[r²SCAN] Sc2Ni2Si (C2/c): states at the Fermi level per eV per atom of its element (Sc 3d) = 0.70, states at the Fermi level per eV per atom of its element (Ni 3d) = 0.36, states at the Fermi level per eV per atom of its element (Si 3p) = 0.35